Task: estimate the r2SCAN result for InSb [Pmna].
Answer: density 6.974 g/cm³, mean distance to the nearest neighbour 3.029 Å, lattice constant a 5.811 Å, lattice constant b 24.55 Å, lattice constant c 3.159 Å and mean distance from the In site to its 6 nearest neighbours 3.168 Å
When InSb (zincblende, F-43m) is measured, the density is 5.74 g/cm³ (solid at the melting point).

Task: estimate the PBEsol result for Ag3Bi2Ce [P-3m1].
Answer: density 10.40 g/cm³, mean distance to the nearest neighbour 2.937 Å, lattice constant a 4.718 Å, lattice constant c 7.303 Å and mean distance from the Bi site to its 10 nearest neighbours 3.134 Å

Q: What does r2SCAN give for Hg5Be2Te7 [R-3m]?
A: The density is 8.755 g/cm³, the mean distance to the nearest neighbour is 2.901 Å, the lattice constant a is 4.139 Å, the lattice constant c is 73.42 Å and the mean distance from the Be site to its 6 nearest neighbours is 2.785 Å.

Task: estimate the PBEsol result for FePb4 [P4/mcc].
Answer: density 11.27 g/cm³, mean distance to the nearest neighbour 2.837 Å, lattice constant a 6.770 Å, lattice constant c 5.687 Å and mean distance from the Pb site to its 2 nearest neighbours 2.837 Å

Q: What does PBEsol give for CuIr7 [Fm-3m]?
A: The density is 21.16 g/cm³, the mean distance to the nearest neighbour is 2.694 Å, the lattice constant a is 7.619 Å and the mean distance from the Cu site to its 12 nearest neighbours is 2.694 Å.

Task: estimate the r2SCAN result for ScSe4Tl2Y [P1].
Answer: density 6.440 g/cm³, mean distance to the nearest neighbour 2.898 Å, lattice constant a 8.140 Å, lattice constant b 9.043 Å and lattice constant c 10.76 Å

Task: estimate the r2SCAN result for ZrV2Te4 [Cm].
Answer: density 6.358 g/cm³, mean distance to the nearest neighbour 2.811 Å, lattice constant a 14.59 Å, lattice constant b 4.045 Å, lattice constant c 7.019 Å and β of the conventional cell 117.5 °

Task: estimate the PBEsol result for NbMo [Pm-3m] (-2% uniaxial strain along [110]).
Answer: density 9.699 g/cm³, mean distance to the nearest neighbour 2.731 Å, shortest distance from Nb to its first shell of neighbours 2.731 Å, longest distance from Nb to its first shell of neighbours 2.788 Å and mean transverse strain 0.722 %

Q: What does PBEsol give for Fe2NpSi2 [I4/mmm]?
A: The density is 9.491 g/cm³, the mean distance to the nearest neighbour is 2.401 Å, the lattice constant a is 3.907 Å, the lattice constant c is 9.283 Å and the mean distance from the Fe site to its 4 nearest neighbours is 2.247 Å.
Experiment gives it a = 3.87 Å (ThCr2Si2 type).

Task: estimate the r2SCAN result for Al3As8Ga2Sc3 [Cmm2].
Answer: density 3.974 g/cm³, mean distance to the nearest neighbour 2.501 Å, lattice constant a 8.198 Å, lattice constant b 8.200 Å, lattice constant c 11.87 Å and mean distance from the As site to its 4 nearest neighbours 2.533 Å

Q: What does r2SCAN give for AsIn6N4P [P3m1]?
A: The density is 6.216 g/cm³, the mean distance to the nearest neighbour is 2.250 Å, the lattice constant a is 3.750 Å, the lattice constant c is 18.67 Å and the mean distance from the In site to its first shell of neighbours is 2.275 Å.

Q: What does r2SCAN give for Sc3BiO [Pm-3m]?
A: The density is 6.587 g/cm³, the mean distance to the nearest neighbour is 2.433 Å, the lattice constant a is 4.493 Å and the mean distance from the Bi site to its 12 nearest neighbours is 3.177 Å.

Q: What does r2SCAN give for AlPbPd2 [P21/c]?
A: The density is 10.12 g/cm³, the mean distance to the nearest neighbour is 2.581 Å, the lattice constant a is 7.328 Å, the lattice constant b is 6.618 Å, the lattice constant c is 6.053 Å and the β of the conventional cell is 90.45 °.

Q: What does r2SCAN give for Li4Sc3Si4 [Immm]?
A: The density is 2.568 g/cm³, the mean distance to the nearest neighbour is 2.558 Å, the lattice constant a is 4.103 Å, the lattice constant b is 6.388 Å, the lattice constant c is 13.57 Å and the mean distance from the Li site to its 5 nearest neighbours is 2.473 Å.

Task: estimate the r2SCAN result for Mo2S4Ta [C2/m].
Answer: density 7.132 g/cm³, mean distance to the nearest neighbour 2.423 Å, lattice constant a 13.37 Å, lattice constant b 3.156 Å, lattice constant c 6.022 Å and β of the conventional cell 113.4 °

Q: What does r2SCAN+rVV10 give for SSe2Sn3Te3 [P3m1]?
A: The density is 5.945 g/cm³, the mean distance to the nearest neighbour is 2.789 Å, the lattice constant a is 3.949 Å, the lattice constant c is 19.22 Å and the mean distance from the Sn site to its 6 nearest neighbours is 2.818 Å.

Q: What does r2SCAN give for C5NbSi3W [P3m1]?
A: The density is 6.010 g/cm³, the mean distance to the nearest neighbour is 1.932 Å, the lattice constant a is 3.134 Å, the lattice constant c is 13.68 Å and the mean distance from the Nb site to its 4 nearest neighbours is 2.075 Å.

Q: What does r2SCAN give for CoIn2Ni2Pd [Cmmm]?
A: The density is 8.312 g/cm³, the mean distance to the nearest neighbour is 2.596 Å, the lattice constant a is 5.176 Å, the lattice constant b is 8.859 Å, the lattice constant c is 4.465 Å and the mean distance from the Co site to its 6 nearest neighbours is 2.573 Å.

Q: What does r2SCAN give for zinc-blende CdS [F-43m]?
A: The density is 4.702 g/cm³, the mean distance to the nearest neighbour is 2.549 Å, the lattice constant a is 5.887 Å and the mean distance from the Cd site to its 4 nearest neighbours is 2.549 Å.
Measurements on it find a density of 4.82 g/cm³ (cubic) and a = 5.83 Å (zincblende, 300 K).

Q: What does PBEsol give for Mn2Ag2AsS6 [C2/c]?
A: The density is 4.941 g/cm³, the mean distance to the nearest neighbour is 2.332 Å, the lattice constant a is 13.63 Å, the lattice constant b is 10.18 Å, the lattice constant c is 5.814 Å and the β of the conventional cell is 98.91 °.

Task: estimate the r2SCAN result for Pd2Ge [P63/mmc].
Answer: density 10.56 g/cm³, mean distance to the nearest neighbour 2.591 Å, lattice constant a 4.277 Å, lattice constant c 5.670 Å and mean distance from the Pd site to its first shell of neighbours 2.800 Å
In the lab, Pd2Ge (Fe2P type, P-62m) shows a density of 10.69 g/cm³ (X-ray density).

Q: What does HSE06 give for SrMg2P2 [I4/mmm]?
A: The density is 2.921 g/cm³, the mean distance to the nearest neighbour is 2.738 Å, the lattice constant a is 4.147 Å, the lattice constant c is 13.10 Å and the mean distance from the Sr site to its 20 nearest neighbours is 3.748 Å.

Q: What does r2SCAN give for CsCuBr3 [P63/mmc]?
A: The density is 4.705 g/cm³, the mean distance to the nearest neighbour is 2.827 Å, the lattice constant a is 7.522 Å, the lattice constant c is 6.282 Å and the mean distance from the Cu site to its 6 nearest neighbours is 2.593 Å.

Task: estimate the HSE06 result for AgAlS4Sn [C2].
Answer: density 3.734 g/cm³, mean distance to the nearest neighbour 2.307 Å, lattice constant a 8.014 Å, lattice constant b 10.65 Å, lattice constant c 12.58 Å and β of the conventional cell 108.5 °